Relaxed structures from a DFT study of interstitial O at the P core of the 30° Shockley partial in InP (F-43m)

They can include metastable forms and reference structures, such as a clean host or a free molecule. Learned potentials proposed many of the starting structures, and made any amorphous part.

The host after the guest has left (288 In and 288 P atoms), relaxed in r2SCAN:
576
Lattice="22.3452 -20.4671 0.9988 21.172 20.4671 -0.9253 0 0 16.707" pbc="T T T"
P 13.01 9.779 -0.413
In 27.55 7.245 -0.253
P 27.528 9.794 -0.253
In 15.436 10.618 -0.283
In 29.924 10.673 -0.338
P 15.467 13.186 -0.259
P 17.898 6.383 -0.236
P 25.152 6.382 -0.192
In 20.312 7.226 -0.196
P 20.293 9.783 -0.212
In 22.705 10.636 -0.204
P 22.717 13.192 -0.167
In 17.893 14.031 -0.176
In 25.128 14.055 -0.199
In 25.213 3.83 -0.133
P 17.956 16.593 -0.082
P 25.172 16.606 -0.12
In 20.386 17.46 -0.052
P 13.377 -0.446 0.044
In 22.961 0.419 0.034
In 13.503 -2.995 0.243
In 28.002 -2.998 0.239
P 11.14 -3.896 0.445
P 32.97 -3.76 0.369
In 11.165 -6.426 0.458
In 32.948 -6.357 0.48
P 8.754 -7.258 0.624
In 6.406 -2.965 0.743
In 35.421 -3.027 0.805
P 6.526 -0.416 0.873
In 4.16 0.434 0.963
P 42.904 -0.448 1.133
P 35.724 -0.46 1.182
In 40.533 0.431 1.181
P 4.428 2.986 1.237
In 6.904 3.763 1.31
P 6.937 6.346 1.413
In 35.996 3.938 1.477
In 33.561 0.676 1.585
P 35.986 6.466 1.555
In 9.369 7.179 1.597
P 9.803 -0.579 1.66
P 11.889 2.916 1.713
P 33.574 3.157 1.697
In 31.151 7.306 1.714
P 31.139 9.844 1.739
In 11.797 10.647 1.657
In 14.29 3.806 1.833
P 14.248 6.374 1.753
P 28.766 6.41 1.836
In 16.667 7.219 1.842
P 16.66 9.783 1.816
In 26.317 10.644 1.841
P 19.185 2.976 1.944
In 28.797 3.863 1.877
P 21.529 6.378 1.9
In 23.934 7.232 1.893
P 23.911 9.784 1.882
In 19.081 10.629 1.875
P 19.105 13.19 1.911
P 26.317 13.191 1.878
In 21.525 14.046 1.931
P 26.424 2.972 1.965
In 21.59 3.823 1.965
P 21.587 16.604 2.02
In 24.009 17.477 1.993
P 16.923 -0.423 2.127
P 24.195 -0.44 2.126
P 31.396 -0.435 2.091
In 12.065 0.365 2.103
In 19.322 0.424 2.105
In 26.586 0.422 2.1
In 21.944 -16.614 2.25
P 19.527 -17.479 2.287
P 22.01 -14.056 2.332
In 24.431 -13.206 2.344
In 22.001 -6.389 2.337
P 21.938 -3.834 2.264
In 17.077 -2.974 2.274
In 24.346 -2.994 2.273
In 17.227 -13.169 2.387
P 17.212 -10.624 2.424
P 24.452 -10.645 2.368
In 19.622 -9.782 2.371
In 26.876 -9.81 2.417
P 19.591 -7.23 2.354
P 26.869 -7.245 2.383
In 14.744 -6.373 2.425
P 14.682 -3.824 2.362
P 29.256 -3.833 2.361
In 31.684 -2.998 2.42
In 12.371 -9.763 2.548
In 29.291 -6.406 2.459
In 9.93 -2.936 2.522
P 31.73 -10.701 2.551
P 12.34 -7.217 2.575
P 34.164 -7.234 2.598
In 7.546 -6.407 2.724
In 36.599 -6.424 2.82
P 7.563 -3.875 2.799
P 36.649 -3.849 2.906
In 39.101 -3.019 3.008
In 7.896 0.388 2.975
P 3.004 -0.431 3.079
In 0.617 0.431 3.146
P 39.292 -0.455 3.241
In 36.942 0.475 3.305
P 8.128 2.936 3.425
P 37.111 3.013 3.555
In 10.587 3.729 3.736
P 10.587 6.319 3.714
In 34.779 7.314 3.654
In 32.328 3.961 3.801
P 32.367 6.486 3.795
In 13.004 7.201 3.824
P 13.013 9.782 3.766
In 29.926 10.685 3.836
P 17.895 6.377 3.943
In 27.546 7.258 3.926
P 27.528 9.805 3.924
In 15.437 10.628 3.894
P 15.465 13.2 3.918
P 15.536 2.973 3.955
P 29.995 3.01 3.981
In 17.949 3.818 4.018
In 25.203 3.833 4.043
P 25.151 6.385 3.982
In 20.309 7.223 3.983
P 20.295 9.782 3.965
In 22.708 10.638 3.975
P 22.726 13.194 4.012
In 17.895 14.038 3.998
In 25.139 14.06 3.982
P 22.811 2.97 4.063
P 17.959 16.602 4.093
P 25.19 16.614 4.066
In 20.393 17.465 4.117
P 27.794 -0.452 4.21
P 20.556 -0.434 4.194
In 15.668 0.422 4.198
In 22.951 0.417 4.187
In 30.145 0.475 4.153
P 23.142 -17.476 4.325
In 25.576 -16.625 4.33
In 20.7 -2.985 4.335
P 13.265 -0.428 4.261
In 18.36 -16.605 4.387
P 25.638 -14.063 4.427
In 20.817 -13.199 4.426
P 23.221 -7.241 4.429
In 18.367 -6.381 4.437
P 18.298 -3.83 4.363
P 25.582 -3.844 4.377
In 13.454 -2.971 4.447
In 27.998 -3.007 4.426
P 18.401 -14.052 4.465
In 28.073 -13.237 4.489
P 28.094 -10.665 4.511
P 20.825 -10.644 4.455
In 15.997 -9.772 4.515
In 23.241 -9.799 4.454
P 15.961 -7.226 4.504
In 25.638 -6.405 4.46
P 13.586 -10.613 4.616
In 30.522 -9.826 4.623
P 30.528 -7.243 4.569
P 32.971 -3.772 4.57
In 32.949 -6.371 4.666
In 11.119 -6.325 4.665
P 11.051 -3.769 4.677
P 8.74 -7.243 4.804
In 6.436 -2.986 4.924
In 35.419 -3.015 4.995
P 6.663 -0.431 5.076
In 4.266 0.43 5.158
P 42.895 -0.44 5.282
In 40.507 0.431 5.344
P 35.687 -0.445 5.366
P 4.438 2.989 5.417
In 6.886 3.82 5.487
P 6.931 6.386 5.592
In 35.985 3.932 5.669
P 35.981 6.462 5.722
In 9.371 7.189 5.781
In 11.8 10.648 5.838
In 33.531 0.679 5.883
P 11.854 2.904 5.885
P 33.559 3.162 5.888
P 14.239 6.361 5.934
In 31.143 7.313 5.895
P 31.136 9.848 5.909
In 14.268 3.789 6.016
P 28.76 6.413 6.009
In 16.659 7.212 6.019
P 16.657 9.778 5.989
In 19.077 10.626 6.049
In 26.319 10.645 6.023
P 19.186 2.973 6.122
P 26.41 2.97 6.135
In 21.592 3.82 6.145
In 28.78 3.868 6.072
P 21.53 6.376 6.078
In 23.936 7.23 6.073
P 23.913 9.784 6.061
P 19.104 13.187 6.082
P 26.321 13.195 6.064
In 21.523 14.046 6.105
P 21.587 16.605 6.192
In 24.009 17.478 6.171
P 16.935 -0.429 6.283
P 24.166 -0.449 6.282
P 31.361 -0.449 6.275
In 19.331 0.42 6.267
In 26.545 0.42 6.269
In 21.947 -16.62 6.422
P 21.931 -3.84 6.428
In 17.071 -2.979 6.442
In 24.338 -3.001 6.446
In 12.024 0.363 6.371
P 19.524 -17.481 6.464
P 22.01 -14.062 6.507
In 24.433 -13.213 6.516
P 24.451 -10.652 6.544
In 19.62 -9.786 6.543
P 19.588 -7.236 6.52
In 21.997 -6.394 6.508
P 14.677 -3.833 6.53
P 29.247 -3.839 6.546
In 17.222 -13.173 6.563
P 17.209 -10.629 6.59
In 26.875 -9.818 6.593
P 26.865 -7.251 6.561
In 14.744 -6.379 6.596
In 29.286 -6.411 6.641
In 31.675 -3.008 6.62
P 31.732 -10.694 6.733
In 12.369 -9.765 6.711
P 12.338 -7.219 6.727
P 34.166 -7.235 6.782
In 7.552 -6.404 6.917
In 9.945 -2.931 6.877
In 36.596 -6.409 7
P 7.569 -3.867 7.005
P 36.64 -3.834 7.097
In 39.092 -3.01 7.181
P 3.018 -0.427 7.232
In 7.842 0.415 7.226
In 0.624 0.429 7.291
P 39.269 -0.447 7.407
In 36.901 0.464 7.536
P 8.082 2.967 7.593
P 10.083 -0.548 7.678
P 37.097 3.012 7.744
In 34.773 7.287 7.831
In 10.553 3.705 7.912
P 10.579 6.303 7.896
P 13.009 9.773 7.946
In 32.319 3.957 8.008
P 32.353 6.485 7.966
In 12.995 7.19 8.003
In 29.923 10.669 8.015
P 15.54 2.954 8.129
P 29.981 3.001 8.149
P 17.893 6.376 8.119
In 27.549 7.244 8.111
P 20.29 9.78 8.141
P 27.526 9.792 8.102
In 15.433 10.62 8.067
P 15.465 13.191 8.087
P 22.819 2.967 8.241
In 17.948 3.817 8.193
In 25.213 3.826 8.229
P 25.152 6.378 8.16
In 20.308 7.222 8.16
In 22.703 10.635 8.152
P 22.716 13.192 8.19
In 17.893 14.033 8.17
In 25.127 14.056 8.162
In 30.093 0.46 8.32
P 17.958 16.595 8.257
P 25.171 16.61 8.252
In 20.386 17.463 8.286
P 27.738 -0.456 8.367
P 20.576 -0.437 8.357
In 15.759 0.403 8.397
In 22.966 0.414 8.364
P 23.139 -17.479 8.501
In 25.571 -16.627 8.508
P 18.31 -3.839 8.523
In 20.708 -2.988 8.505
P 13.389 -0.448 8.469
In 18.341 -16.608 8.564
P 18.396 -14.054 8.64
P 25.635 -14.065 8.604
In 20.811 -13.203 8.6
P 20.82 -10.647 8.629
In 23.236 -9.803 8.629
P 23.213 -7.246 8.603
In 18.372 -6.389 8.606
In 25.63 -6.412 8.637
P 25.568 -3.853 8.551
In 13.495 -2.988 8.646
In 27.98 -3.004 8.606
In 28.067 -13.229 8.675
P 28.092 -10.66 8.693
In 15.999 -9.789 8.686
P 15.971 -7.244 8.666
P 30.528 -7.242 8.749
P 13.593 -10.643 8.767
In 30.52 -9.823 8.803
In 32.949 -6.358 8.846
P 32.98 -3.768 8.753
In 11.164 -6.43 8.872
P 11.132 -3.904 8.921
P 8.751 -7.263 8.985
In 6.411 -2.98 9.115
In 35.422 -2.938 9.186
P 6.552 -0.424 9.294
P 42.907 -0.442 9.428
In 4.177 0.434 9.371
In 40.526 0.43 9.486
P 35.589 -0.389 9.568
P 4.414 2.99 9.606
In 6.866 3.818 9.676
P 6.923 6.384 9.778
In 35.927 3.902 9.862
P 35.975 6.443 9.903
P 33.522 3.129 10.048
In 9.365 7.184 9.958
In 11.796 10.65 10.014
P 11.826 2.856 10.059
P 14.228 6.332 10.109
In 31.138 7.303 10.071
P 31.137 9.835 10.086
In 14.256 3.753 10.185
P 28.762 6.389 10.191
In 16.648 7.198 10.194
In 23.939 7.226 10.25
P 16.649 9.766 10.164
P 23.908 9.779 10.237
In 19.069 10.619 10.226
In 26.314 10.633 10.198
P 26.308 13.18 10.24
P 19.2 2.974 10.293
P 26.425 2.966 10.322
In 21.602 3.823 10.32
In 28.811 3.837 10.272
P 21.533 6.377 10.253
P 19.093 13.181 10.26
In 21.51 14.041 10.283
P 31.259 -0.463 10.379
In 19.402 0.425 10.448
P 21.561 16.599 10.37
In 23.977 17.474 10.351
P 17.033 -0.444 10.459
P 24.171 -0.448 10.472
In 12.03 0.313 10.531
In 26.557 0.414 10.459
P 19.52 -17.482 10.634
In 21.938 -16.618 10.595
P 21.929 -3.84 10.606
In 17.12 -2.994 10.619
In 24.336 -3.001 10.623
P 22.005 -14.061 10.681
In 17.21 -13.183 10.741
In 24.427 -13.213 10.692
P 24.445 -10.653 10.721
In 19.616 -9.79 10.72
P 26.855 -7.258 10.739
P 19.586 -7.237 10.698
In 21.995 -6.395 10.686
P 14.741 -3.873 10.697
P 29.227 -3.853 10.719
In 33.498 0.664 10.678
P 17.206 -10.635 10.768
In 26.869 -9.821 10.775
In 14.776 -6.415 10.772
In 29.275 -6.417 10.816
In 31.64 -2.974 10.766
P 31.729 -10.698 10.911
In 12.394 -9.852 10.883
P 12.398 -7.327 10.898
P 34.166 -7.234 10.958
In 7.541 -6.438 11.089
In 9.954 -3.121 11.068
In 36.599 -6.414 11.166
P 7.537 -3.901 11.185
P 36.659 -3.846 11.251
In 39.109 -3.016 11.353
P 2.936 -0.433 11.426
In 0.561 0.435 11.473
In 7.651 0.405 11.458
P 39.35 -0.463 11.564
In 36.971 0.382 11.648
P 8.083 2.937 11.772
P 9.922 -0.656 11.9
P 37.098 2.959 11.903
In 34.781 7.285 12.011
In 10.566 3.693 12.097
P 10.576 6.29 12.069
P 13.007 9.768 12.118
In 32.379 3.997 12.17
P 32.353 6.517 12.154
In 12.993 7.186 12.174
In 15.431 10.616 12.242
In 29.921 10.648 12.194
P 15.556 2.958 12.298
P 30.043 2.968 12.336
P 17.896 6.378 12.293
P 25.153 6.376 12.339
In 20.31 7.222 12.334
In 27.552 7.237 12.284
P 20.288 9.779 12.317
P 27.523 9.783 12.278
In 22.701 10.631 12.328
P 15.461 13.186 12.262
In 25.118 14.044 12.338
P 22.821 2.968 12.421
In 17.962 3.821 12.362
In 25.215 3.823 12.405
P 22.707 13.186 12.365
In 17.887 14.03 12.351
P 17.948 16.591 12.444
P 25.144 16.595 12.424
P 13.488 -0.491 12.538
In 15.829 0.414 12.522
In 30.126 0.394 12.511
In 20.373 17.462 12.47
P 27.746 -0.457 12.574
P 20.593 -0.435 12.561
In 22.981 0.416 12.558
P 23.123 -17.476 12.679
In 18.322 -16.62 12.733
In 25.555 -16.617 12.693
P 25.564 -3.852 12.732
P 18.327 -3.84 12.718
In 20.722 -2.986 12.691
P 18.393 -14.062 12.815
P 25.629 -14.057 12.783
In 20.806 -13.205 12.775
P 20.815 -10.647 12.808
In 23.232 -9.803 12.807
P 23.21 -7.245 12.783
In 18.383 -6.39 12.793
In 25.627 -6.411 12.815
In 13.55 -3.032 12.791
In 27.976 -3.005 12.78
In 28.065 -13.235 12.865
P 28.093 -10.663 12.874
In 16.006 -9.791 12.87
P 15.984 -7.247 12.86
P 30.533 -7.238 12.92
P 32.988 -3.742 12.903
P 13.605 -10.65 12.971
In 30.521 -9.82 12.98
In 11.191 -6.565 13.007
In 32.95 -6.336 13.013
P 11.235 -4.061 13.02
P 8.749 -7.284 13.159
In 6.373 -2.992 13.29
In 35.457 -2.988 13.348
P 6.421 -0.444 13.507
In 33.597 0.657 13.489
P 42.884 -0.443 13.628
In 4.083 0.45 13.552
In 40.509 0.428 13.685
P 35.839 -0.478 13.784
P 4.408 2.994 13.783
In 6.88 3.782 13.867
In 35.963 3.913 14.005
P 6.927 6.356 13.961
P 35.988 6.45 14.083
In 9.365 7.176 14.134
P 9.986 -0.661 14.157
P 11.896 2.899 14.229
P 33.579 3.104 14.224
In 11.794 10.647 14.186
P 14.247 6.369 14.281
In 31.141 7.306 14.259
P 16.655 9.78 14.341
P 31.139 9.837 14.275
In 14.301 3.803 14.356
In 28.817 3.838 14.399
P 21.533 6.38 14.43
P 28.765 6.391 14.367
In 16.666 7.217 14.369
In 23.939 7.23 14.424
P 23.913 9.784 14.413
In 19.075 10.624 14.404
In 26.319 10.64 14.374
P 19.093 13.183 14.439
P 26.32 13.189 14.41
P 19.197 2.977 14.471
P 26.431 2.969 14.499
In 21.6 3.825 14.496
In 21.51 14.04 14.461
P 21.557 16.596 14.549
In 23.971 17.469 14.528
P 16.999 -0.434 14.647
P 31.495 -0.38 14.594
In 12.274 0.37 14.589
In 19.38 0.427 14.635
P 24.179 -0.444 14.67
In 26.564 0.418 14.652
P 19.513 -17.481 14.808
In 21.93 -16.613 14.773
P 21.934 -3.836 14.797
In 17.12 -2.984 14.802
In 24.341 -2.997 14.807
P 22.004 -14.056 14.859
In 17.221 -13.176 14.916
In 24.425 -13.205 14.872
P 24.448 -10.644 14.898
In 19.619 -9.785 14.902
P 19.589 -7.233 14.887
P 26.868 -7.244 14.914
In 21.999 -6.391 14.869
P 14.741 -3.862 14.89
P 29.261 -3.826 14.886
In 31.675 -2.923 14.922
P 17.21 -10.629 14.956
In 26.874 -9.81 14.951
In 14.771 -6.407 14.953
In 29.29 -6.396 14.986
In 9.998 -3.109 15.027
P 31.728 -10.705 15.084
In 12.395 -9.842 15.081
P 12.394 -7.316 15.103
P 34.163 -7.235 15.125
In 7.553 -6.414 15.26
In 36.601 -6.434 15.35
P 7.574 -3.872 15.336
P 36.662 -3.868 15.44
In 39.104 -3.013 15.541
In 7.886 0.339 15.516
P 2.897 -0.44 15.614
In 0.538 0.44 15.668
P 39.352 -0.458 15.787
In 36.999 0.462 15.845
P 8.156 2.891 15.939
P 37.119 3.009 16.081
P 10.589 6.297 16.241
In 34.782 7.294 16.185
In 10.612 3.701 16.274
In 32.361 3.943 16.289
P 32.368 6.475 16.327
In 13.002 7.198 16.351
P 15.55 2.973 16.478
P 30.017 3.005 16.509
In 17.959 3.824 16.541
In 30.191 0.461 16.624
P 22.818 2.971 16.598
P 20.568 -0.431 16.749
P 27.82 -0.443 16.74
In 15.751 0.422 16.7
P 23.12 -17.472 16.855
In 18.356 -16.604 16.915
In 25.555 -16.614 16.871
P 18.312 -3.83 16.908
P 25.585 -3.839 16.909
In 20.712 -2.983 16.875
P 25.629 -14.055 16.959
P 18.403 -14.05 16.995
In 20.816 -13.197 16.956
In 28.067 -13.238 17.037
P 28.093 -10.666 17.047
P 20.824 -10.641 16.987
In 23.24 -9.795 16.985
P 15.97 -7.233 17.049
P 23.221 -7.237 16.962
In 18.373 -6.382 16.975
In 25.639 -6.4 16.99
In 16.001 -9.78 17.051
P 30.529 -7.241 17.094
P 13.597 -10.636 17.17
In 30.52 -9.823 17.153
